- sodium-doped ZnSe (F-43m) with a dopant concentration of 6.9×10²⁰ atoms/cm³ (3.12% of the zinc replaced), neutral dopants arranged periodically, fixed undoped r2SCAN cell, without spin-orbit interaction: LAK on r2SCAN geometries (remark: not checked against measurements) Fermi level penetration into the valence band (rigid bands of the pure host, same hole density) 0.141 eV, rigid-band density of states at the Fermi level of the undoped host at the same hole concentration 7.4e+21 per eV per cm³
- pristine copper (111) substrate, surface Cu atom (bonded to H and 9 Cu; level with the adsorbate-free surface's top heavy atom; one of 3 alike) beside reacted SbH3 (split into H2Sb (on Cu) and H (on Cu)), coverage = 1.14/nm2: PBEsol ΔSCF on r2SCAN+rVV10 geometries (remark: its lab check passed, but had no case like this; other products may be lower) Cu 2p3/2 core-level binding energy relative to EF (calibrated against one experimental peak) 932.71 eV, Cu 2p3/2 relative binding energy (substrate line set to zero) -0.10 eV
- an O vacancy holding one H in amorphous In-Al oxide (In:Al = 2:1), mean over sites: HSE06 (relaxed in HSE06) (remark: a learned potential made the glass; not checked against measurements) reaction energy (eV/H) for vacancy filling from gaseous H2, empty q = 0, filled q = +1, Fermi level pinned at the CBM, negative = favorable -0.27 eV, reaction energy (eV/H) for vacancy filling from gaseous H2, empty q = +2, filled q = +1, Fermi level pinned at the CBM, negative = favorable -0.18 eV
- a-InZnO (In:Zn = 1:3), O atom (neighbours Zn at 1.97 Å (which has 4 O), Zn at 2.01 Å (4 O), In at 2.10 Å (5 O), In at 2.34 Å (6 O)), pristine structure from quench run 5: LAK ΔSCF on r2SCAN geometries (remark: not checked against measurements; a learned potential made the glass) O 1s core-level shift (CLS) from the mean O binding energy in the pristine film -0.10 eV
- amorphous In-Ga oxide (In:Ga = 2:1), In atom (bonded to 5 O; to 6 O without the defect; 2.47 Å from the defect) at an O vacancy (charge +2; the missing O was bonded to 4 In; nearest metals In at 2.3 Å, In at 2.3 Å, In at 2.5 Å, In at 2.7 Å and Ga at 3.8 Å): DFT (r2SCAN) (remark: such values missed their lab check, which had only other elements; a learned potential made the glass) QCC C_Q for In-115 223 MHz, ηQ 0.41
- gas-phase dissociative electron attachment e⁻ + YCl2(NHtBu) → YCl2⁻ + NHtBu: CCSD(T)//ωB97X-D3(BJ) (remark: not checked against measurements) 0 K thermochemical threshold energy 2.55 eV
- H2O* → OH* + H* step on the (111) facet of Ir precovered with 1.9 hfac per nm², 1.61 nm² cell, hfac: hexafluoroacetylacetonate: rev-vdW-DF2 (remark: not checked against measurements; the layer rearranges into a higher form than its reference, and a lower one may exist) reaction energy E_rxn, non-interacting separate adsorbates 0.52 eV
- non-crystalline Y2Si2O7, reaction Si-O + HF → Si-F + H-O of one molecule with one Si-O bond, single site picked for low TS energy, d(Si–O) = 1.57 Å, attacked Si coordination 4 O, leaving O coordination 1 Si + 2 Y, angles to the bond at that O = 125°, 140°: transition-state theory on r2SCAN+rVV10 (remark: not checked against measurements; a learned potential made the glass; other bonds change too; may be several orders of magnitude too high; the search is unsure in glasses with a metal; the highest of 2 saddles; includes the molecule's move from another atom, where it may react more easily; the attacked bond doesn't fully break; no tunnelling or back reaction) log10 of the rate constant in s⁻¹ from the pre-reaction complex at 25 °C 9.2
- Al2Sc (Fd-3m), interstitial C next to a vacancy of Sc: RPBE + defect scattering theory (remark: not checked against measurements; a host atom left its site as it relaxed; only metastable, as the same atoms are lower as a pair) specific residual resistivity (dilute limit) 57.2 μΩ cm per at.%
- m-HfO2(-111) fluorinated to 18.3 F per nm², ligand transfer F* + In(CH3)3 → CH3* + InF(CH3)2, which hands CH3 to a top Hf atom (originally bonded to 5 F and 3 O), 1.31 nm² surface cell: r2SCAN+rVV10 (remark: not checked against measurements; the starting site has a lower form; the surface is metastable, as it has a lower form) energy of adsorption before the reaction step (negative if bound) -0.64 eV, energy of reaction between the separated reactants and the separated products 1.02 eV, ΔE_rxn (separated reactants → adsorbed products, before desorption) -0.97 eV, E_des(product) 1.99 eV
- the gas-phase silylation Ir(EtCp)(CO)2 + SiH4 → Ir(SiH3)(CO)2 + EtCpH, EtCpH: 1-ethylcyclopentadiene: transition-state theory with Eckart tunneling on ωB97M-V//ωB97X-D3(BJ) (remark: not checked against measurements) decadic logarithm of the reaction rate constant in cm³ per molecule per second at 100 °C in the high-pressure limit -31.2, decadic logarithm of the reaction rate constant in cm³ per molecule per second at 200 °C in the high-pressure limit -27.5, decadic logarithm of the reaction rate constant in cm³ per molecule per second at 300 °C in the high-pressure limit -25.1, decadic logarithm of the reaction rate constant in cm³ per molecule per second at 400 °C in the high-pressure limit -23.3
- Co(CO)4* → Co(CO)3* + CO* on H-precovered (4.4 nm⁻²) Al/Co-terminated CoAl(110), surface cell area 0.91 nm²: rev-vdW-DF2 (remark: this method missed its lab check on clean surfaces' barriers; it may split as it lands) intrinsic activation energy of the surface step, from the adsorbed reactant 0.05 eV
- Zr substituting for Ni at the Σ5 (210)[001] symmetric tilt grain boundary in CsCl-type NiAl, 1 Zr atom per 0.37 nm² of GB, loaded normal to the GB at 0 K, lateral dimensions fixed, 88-site bicrystal, minimum width 5.7 Å, GB spacing 14 Å, strain relative to the clean bicrystal length, tension positive: RPBE (remark: a rearranged structure's, as it has already given way in part) stress along the loading direction at 12% strain 7.5 GPa, stress along the loading direction at 15% strain 10.5 GPa, stress along the loading direction at 16.5% strain 11.7 GPa, stress along the loading direction at 17.25% strain 12.2 GPa, stress along the loading direction at 18% strain 9.6 GPa
- SnF4(001), reaction Sn(NH3)* + NH3(g) → Sn(NH3)2* at a top Sn atom (originally bonded to 6 F), 1.65 nm² cell: rev-vdW-DF2//r2SCAN+rVV10 (remark: not checked against measurements) reaction energy ΔE for taking up the ligand -1.07 eV
- gaseous SH(OMe), name: hydrido(methoxo)sulfur: binary-encounter-Bethe (BEB) theory on G0W0 levels//ωB97X-D3(BJ) (remark: this method missed its lab check) peak value of the total electron ionisation cross-section Q_ion 8.74 Å²
- non-crystalline In–Ga–Zn oxide with [In]:[Ga]:[Zn] = 3:1:2, O atom (neighbours In at 2.12 Å (which has 5 O), Zn at 2.15 Å (4 O), In at 2.17 Å (6 O), In at 2.29 Å (6 O)), undefected host, quenched structure no. 6, broadening width 1 eV, energies corrected to reproduce the experimental peak in ZnO: LAK with a full core hole on r2SCAN geometries (remark: not checked against measurements; a learned potential made the glass) maximum cross-section σ_max of the 1st of 2 O K-edge absorption peaks 1.07 Mb, σ_abs at O K-edge peak 2 of 2 0.66 Mb
- YPtGe2 (Immm), r2SCAN structure, axes a < b < c: LAK resistivity–mean free path product for transport along a, constant-λ approximation 19.0 ×10⁻¹⁶ Ω m², product of bulk resistivity and electron mean free path for current along b, with constant mean free path 45.5 ×10⁻¹⁶ Ω m², resistivity–mean free path product for transport along c, constant-λ approximation 26.8 ×10⁻¹⁶ Ω m², ρλ product (constant mean free path, from the direction-averaged conductivity) 26.8 ×10⁻¹⁶ Ω m²
- Ni3Si (No. 221), vacancy-mediated migration of Pd, Ni-site species + V_Ni pair, chemical-potential range cut off by elemental precipitation or spontaneous vacancies, stability against other compounds not imposed: optB86b-vdW on r2SCAN geometries (remark: the same calculation in r2SCAN missed its lab check; an upper bound; diffusion in real samples may be far faster) Q with thermal equilibrium vacancies (Ni-rich limit) 2.49 eV, Q with thermal equilibrium vacancies (Si-rich limit) 1.88 eV
- orthorhombic Sb2Se3, vanadium on the Sb site, Wyckoff 4c, CN = 5 (Se), d_avg = 2.84 Å: hybrid DFT (HSE06) (remark: less sure for a partly filled d or f shell; a charge may not be stable; this method missed its lab check) E(-/2-) - E_VBM 1.40 eV, E_CBM - E(-/2-) 0.04 eV
- Ni(acac)2 adsorbed on Ni/Si-terminated NiSi(111) precovered with 5.2 Cl per nm², 1.54 nm² cell, acac: acetylacetonate: rev-vdW-DF2 (remark: this method missed its lab check on clean surfaces; the layer rearranges into a higher form than its reference, and a lower one may exist; the search may have missed a lower arrangement of the layer) binding energy to the surface (negative if bound) -1.25 eV, change in adsorbate binding energy from the clean surface (positive = weakened, negative = strengthened) 1.21 eV
- a-InGaO (In:Ga = 3:1), O atom (neighbours In at 2.17 Å (which has 5 O), In at 2.19 Å (5 O), In at 2.26 Å (4 O), In at 2.32 Å (5 O); 2.41 Å from the defect) at an O vacancy (charge 0; the missing O was bonded to 3 In; nearest metals In at 1.6 Å, In at 1.8 Å, In at 2.3 Å, Ga at 3.6 Å and In at 3.8 Å), 1 eV smearing, energy calibration from the experimental ZnO peak position: r2SCAN with a full core hole (remark: not checked against measurements; a learned potential made the glass) maximum cross-section σ_max of the 1st of 5 O K-edge absorption peaks 1.21 Mb, σ_abs at O K-edge peak 2 of 5 0.74 Mb, oxygen K-edge X-ray absorption cross section at peak 3 of 5 0.63 Mb, O K-edge absorption cross section at the 4th of 5 peaks 0.38 Mb, O K-edge absorption cross section at the 5th of 5 peaks 0.38 Mb
- Si2Zr (No. 63), diffusion of interstitial B, parallel to [100], the direction of highest diffusivity, at equilibrium B replaces one Si and pushes it off its site: PBEsol + harmonic transition-state theory on rescaled r2SCAN geometries and vibrations (remark: not checked against measurements; one saddle of the network is mostly a move of host atoms, with an assumed prefactor; an unconverged hop may be higher; most of the impurity would be trapped at vacancies, so a measured diffusivity would be lower) log10 diffusivity (m²/s, T = 100 °C) -20.3, log10 diffusivity (m²/s, T = 400 °C) -14.1, log10 diffusivity (m²/s, T = 800 °C) -11.1, effective activation energy of diffusivity, −kB d(ln D)/d(1/T), at 400 °C 1.04 eV, log₁₀ of the diffusivity prefactor in m²/s at 400 °C -6.3
- wurtzite GaN, H–Sn complex (H_{i}–Sn_{Ga}), charge +1, spin 1/2, about Cs symmetry, nucleus: N with 3 Ga at 1.95 to 1.96 Å and 1 Sn at 2.07 Å, 2.07 Å from the atom with the most spin, mean of 2 alike: hybrid DFT (HSE06) (remark: this charge is never the stable one) p-orbital spin population in the atom's PAW sphere 0.066 electrons
- amorphous In-Ga oxide (In:Ga = 1:2), O atom (bonded to 1 In and 2 Ga at 1.86 to 2.09 Å) (the higher in coupling of 2 such), defect-free, quenched sample 8: HSE06 on r2SCAN geometries (remark: such values missed their lab check; a learned potential made the glass) NQCC C_Q for ¹⁷O 5.08 MHz
- a single Na adatom on Al(100): transition-state theory on PBEsol with r2SCAN+rVV10's prefactor (remark: the same calculation in r2SCAN+rVV10 missed its lab check on barriers) Γ_hop per path in the easiest direction at 25 °C 1.2e+10 s⁻¹, Γ_hop per path in the easiest direction at 100 °C 3.6e+10 s⁻¹
- amorphous Ga2O3 (a-Ga2O3), Ga atom (bonded to 4 O; 3.02 Å from the defect) at an O vacancy (charge +2; the missing O was bonded to 3 Ga; nearest metals Ga at 2.2 Å, Ga at 2.5 Å, Ga at 2.5 Å, Ga at 3.0 Å and Ga at 3.6 Å): DFT (r2SCAN) (remark: such values missed their lab check; a learned potential made the glass) ⁷¹Ga C_Q -14.4 MHz, ηQ 0.38
- rutile O2Ti, Ir on the Ti site (Ir_{Ti}), charge +1, spin 1, about D2h symmetry, nucleus: O with 3 Ti at 1.94 to 1.98 Å, 4.57 Å from the atom with the most spin, mean of 8 alike: hybrid DFT (HSE06) principal component of A(¹⁷O) with the smallest absolute value 0.13 MHz, principal component of A(¹⁷O) with the second-largest magnitude 0.18 MHz, principal component of A(¹⁷O) with the largest absolute value -0.91 MHz, core contribution to the ¹⁷O Fermi contact term 0.24 MHz
- gaseous OH, name: hydroxyl radical: binary-encounter-Bethe (BEB) theory on G0W0 levels//ωB97X-D3(BJ) (remark: not checked against measurements) total electron-impact ionization cross section at 15 eV 0.0654 Å², total electron-impact ionization cross section at 20 eV 0.400 Å², total electron-impact ionization cross section at 30 eV 1.02 Å², total electron-impact ionization cross section at 50 eV 1.67 Å², total electron-impact ionization cross section at 70 eV 1.92 Å², total electron-impact ionization cross section at 100 eV 1.99 Å²
- α-Al2O3, interstitial Mo atom (Mo_{i}), charge +2, spin 1, about S6 symmetry, nucleus: O with 4 Al at 1.87 to 1.97 Å, 4.25 Å from the atom with the most spin, mean of 6 alike: hybrid DFT (HSE06) ¹⁷O A_iso -0.49 MHz, anisotropic part b of the ¹⁷O hyperfine interaction (A∥ = a_iso + 2b) -0.23 MHz, ¹⁷O NQCC 2.25 MHz, quadrupolar asymmetry parameter ηQ 0.73, net spin within the atom's Voronoi cell 0.001 electrons, p-orbital spin population in the atom's PAW sphere 0.001 electrons
- ordered Hf0.5Zr0.5O2 (No. 7), W–La complex (W_{Hf}–La_{Zr}), polar orthorhombic phase, alternating Hf/Zr (001) layers, charge state 0, S = 1/2, approximately C1 symmetry: DD-PBE0 on HSE06 geometries spin population summed over all Hf atoms 0.01 electrons, spin population summed over all La atoms 0.00 electrons, spin population summed over all O atoms 0.21 electrons, spin population summed over all W atoms 0.75 electrons, spin population summed over all Zr atoms 0.03 electrons
- gaseous Al(SiMe3)Cl2, name: dichloro(trimethylsilyl)aluminium: G0W0@ωB97X-D3(BJ)//ωB97X-D3(BJ) binding energy of occupied level 1, counted from the highest, with levels of like energy grouped 9.7 eV
- non-crystalline In–Ga–Zn oxide with [In]:[Ga]:[Zn] = 4:1:1, O atom (bonded to 2 In and 1 Ga; 3.52 Å from the defect) at interstitial H (charge -1; as H on metal; nearest metals In at 1.8 Å, Zn at 2.0 Å, In at 2.6 Å, Ga at 3.0 Å and Ga at 3.2 Å): DFT (r2SCAN) (remark: not checked against measurements; a learned potential made the glass; usually not the lowest form at this charge; without the cell's charged background, about 0.2 eV higher per unit of positive charge; with the core hole its sign may differ) initial-state O 1s core-level binding energy shift relative to the O average in the defect-free film 0.17 eV, initial-state O 1s core-level shift (CLS) from the same atom's binding energy in the pristine structure -0.04 eV